Task: estimate the DFT-r2SCAN result for the (100) surface of Ca2ZnSbN [P4/mmm] (ending in half a plane of CaSb over CaZnN).
Answer: surface energy 0.79 J/m²

Task: estimate the DFT-r2SCAN result for the ZnSc₂Y (011) surface [Immm, No. 71] (top layer a half layer of Y, then Sc).
Answer: surface energy 1.38 J/m²

Task: estimate the DFT-r2SCAN result for the Hf₈C₄N (10-11) surface [R-3m, No. 166] (top layer a half layer of C, then 4 Hf).
Answer: surface energy 2.95 J/m²

Task: estimate the r2SCAN+rVV10 result for the (001) surface of RbHgSbSe3 [P21/c] (ending in Hg over Se).
Answer: surface energy 0.39 J/m²

Q: What does r2SCAN+rVV10 give for the C₁₆H₁₂CdN₁₀S₂ (011) surface [P-1, No. 2] (top layer H, then CH)?
A: The surface energy is 0.16 J/m².

Task: estimate the DFT-r2SCAN result for the TaTlS₃ (101) surface [Pnma, No. 62] (top layer S, then Tl).
Answer: surface energy 0.18 J/m²

Task: estimate the r2SCAN+rVV10 result for the C₁₂H₁₂Br₂N₂Zn (10-1) surface [P-1, No. 2] (top layer Br (out of H₂Br₂), then H (out of CH), H, ZnBr (out of ZnCBr), C (out of C₂H), a half layer of C₂H₂, N, CH (out of C₂H), N, C (out of ZnCBr), C (out of CH), CH₃, CH, C, C₂H, CH₂, C, H₂Br (out of H₂Br₂) and C).
Answer: surface energy 0.21 J/m²

Task: estimate the DFT-r2SCAN result for the (010) surface of Gd2Ge2O7 [C2/m] (ending in Gd over 2 O).
Answer: surface energy 1.25 J/m²

Task: estimate the r2SCAN+rVV10 result for the rhombohedral Sb (10-11) surface [R-3m, No. 166] (top layer Sb, then Sb).
Answer: surface energy 0.58 J/m²

Q: What does r2SCAN+rVV10 give for the (0001) surface of SrCa2P2 [P-3m1] (ending in Ca over P)?
A: The surface energy is 0.66 J/m².

Q: What does DFT-r2SCAN give for the (010) surface of Fe5Ir [Cmmm] (ending in 2 Fe over FeIr)?
A: The surface energy is 2.57 J/m².

Q: What does r2SCAN+U give for the beta-RbMnCl₃·2H₂O (021) surface (top layer Cl₀.₅H (out of ClH), then a half layer of RbMnClH₂O₂, 0.5 Cl (out of ClH) and ClH)?
A: The surface energy is 0.16 J/m².

Task: estimate the DFT-r2SCAN result for the Pt₃Ni₃Sc₂ (112) surface [Pmmm, No. 47] (top layer Pt3Ni3Sc2, then Pt3Ni3Sc2).
Answer: surface energy 1.94 J/m²

Task: estimate the DFT-r2SCAN result for the CuCoP₂O₈ (010) surface [P2₁/m, No. 11] (top layer O, then O and CuCoP₂O₄).
Answer: surface energy 0.50 J/m²

Task: estimate the r2SCAN+rVV10 result for the BiSeBr (100) surface [Pnma, No. 62] (top layer Se, then Bi).
Answer: surface energy 0.25 J/m²

Q: What does DFT-r2SCAN give for the MnNiSe₂ (10-11) surface [P-3m1, No. 164] (top layer a half layer of Ni, then Se)?
A: The surface energy is 0.60 J/m².

Task: estimate the DFT-r2SCAN result for the Ca₃SiO (110) surface [Pm-3m, No. 221] (top layer a half layer of Ca, then CaSiO) (remark: The ionisation energy lies outside the usual range, so it may be wrong).
Answer: surface energy 0.85 J/m²

Q: What does DFT-r2SCAN give for the ZrSrF₆ (111) surface [Cmme, No. 67] (top layer F, then F and ZrF)?
A: The surface energy is 0.57 J/m².

Task: estimate the DFT-r2SCAN result for the GeNb₃O₆ (0001) surface [P6₃/mcm, No. 193] (top layer a half layer of Ge, then 3 O).
Answer: surface energy 0.08 J/m²

Q: What does DFT-r2SCAN give for the Ga₃Pd₄Mg₂ (113) surface [C2/m, No. 12] (top layer Ga3Pd4Mg2, then Ga3Pd4Mg2)?
A: The surface energy is 1.13 J/m².

Q: What does DFT-r2SCAN give for the Hf₃N₄ (201) surface [C2/m, No. 12] (top layer N, then Hf)?
A: The surface energy is 1.22 J/m².

Q: What does r2SCAN+rVV10 give for the In₄Se₅S (001) surface [C2/m, No. 12] (top layer a half layer of Se, then Se and In)?
A: The surface energy is 0.38 J/m².

Q: What does DFT-r2SCAN give for the 6H-perovskite CaBa₃Sb₂O₉ (001) surface (top layer a half layer of Ca, then O)?
A: The surface energy is 1.09 J/m².

Task: estimate the DFT-r2SCAN result for the InPS₄ (001) surface [I-4, No. 82] (top layer a half layer of In, then 2 S).
Answer: surface energy 0.48 J/m²

Q: What does DFT-r2SCAN give for the Al₂Ca₃Si₂ (011) surface [Immm, No. 71] (top layer a half layer of Ca, then Ca and Si)?
A: The surface energy is 0.99 J/m².

Q: What does DFT-r2SCAN give for the (10-1) surface of CaLaAl3O7 [P21] (ending in O over CaAlO)?
A: The surface energy is 1.08 J/m².

Task: estimate the DFT-r2SCAN result for the W₂InNaO₈ (110) surface [P2/c, No. 13] (top layer a half layer of O, then a half layer of O, WO, In, a half layer of O and 2 O).
Answer: surface energy 0.56 J/m²

Task: estimate the DFT-r2SCAN result for the (101) surface of L10 CoPt [P4/mmm] (ending in CoPt over CoPt).
Answer: surface energy 1.83 J/m²

Q: What does DFT-r2SCAN give for the Ni₂YB₂ (11-1) surface [C2/c, No. 15] (top layer Y, then Ni)?
A: The surface energy is 1.82 J/m².

Q: What does DFT-r2SCAN give for the Zn₁₃Rh (100) surface [C2/m, No. 12] (top layer Zn, then 2 Zn)?
A: The surface energy is 1.11 J/m².

Task: estimate the DFT-r2SCAN result for the (10-10) surface of WNiP2 [P63/mmc] (ending in P over WNi).
Answer: surface energy 1.86 J/m²

Q: What does DFT-r2SCAN give for the (10-2) surface of phase Egg (AlSiO₄H) (top layer O, then O and SiH)?
A: The surface energy is 1.22 J/m².